Simulation summary

crystal	space group	system	functional	remark	result
2H-SiC	P63mc	neutral H interstitial, 48-atom cell, Si-rich	vdW-DF-C09	doubtful: it includes the strain energy of another functional's geometry	formation energy E_f 2.63 eV
TaS2	-	Sc substituting for Ta in a sheet, under +4% of biaxial strain in its plane, 1 in 12	DFT (PBE)	-	work function 6.05 eV